Formula	Symmetry	System	Functional	Remark	Result
Li2TlPO4	I-42m	-	HSE06+BSE	-	lowest direct exciton binding energy 0.576 eV; first bright exciton energy EX 3.983 eV; index of refraction at 589 nm (excitons included) 2.131
ordered In1.5Al0.5AsBi	No. 156	at the lattice parameters of In3AlAs2Sb2	r²SCAN+D4	-	mean density of states in a window of roughly ±0.2 eV centred on EF 0.083 states/eV per atom
MgO6V2	No. 12	-3.6% [100] uniaxial strain, lateral dimensions fixed	r²SCAN	doubtful: a label or description may not fit the structure that was computed	lowest optical phonon frequency at Γ (imaginary shown as negative) 119.5 cm^-1; orientationally averaged electronic relative permittivity εr,∞ 3.993
orthorhombic LaO3Y	No. 62	+2.4% biaxial strain parallel to (001)	GW (G0W0 from PBEsol)	-	computed bandgap energy 7.22 eV
Al2Si	No. 164	-	BEEF-vdW	-	V/N 18.6 Å³/atom
Mg2ZnIn	Cmmm	-	LDA	-	V/N 19.2 Å³/atom
Cu2HgSiSe4	I-42m	-3% biaxial strain in the (001) plane	PBEsol	without LO-TO splitting	highest optical phonon frequency at Γ 414 cm^-1
Cd2SSe2Sn	No. 156	-	HSE03	-	electron effective mass m* 0.64 m_e
Hg3Mg3Se7Zn	No. 146	-	PBEsol	-	V/N 26.6 Å³/atom
BaHLiS	No. 129	-	LDA	without LO-TO splitting	highest optical phonon frequency at Γ 694 cm^-1
Ag2BeBrI3	No. 8	-	PBEsol	-	direction-averaged hole mass mh (harmonic mean) 0.629 m_e; Hill shear modulus 6.37 GPa; Hill Young's modulus EH 17.07 GPa; maximum zone-centre phonon frequency ω_max of the modelled cell 479.2 cm^-1; formation energy referenced to the I-42m phases of BeAg2I4 and BeAg2Br4 0.586 meV per atom; VRH Poisson's ratio 0.339
InLaSe2	No. 166	-	PET-OMat-S (machine-learned potential)	-	Hill shear modulus 17.88 GPa; Hill Young's modulus EH 45.53 GPa; elastic stiffness constant C11 59.13 GPa; elastic stiffness constant C12 18.55 GPa; elastic stiffness constant C13 23.43 GPa; elastic stiffness constant C33 51.82 GPa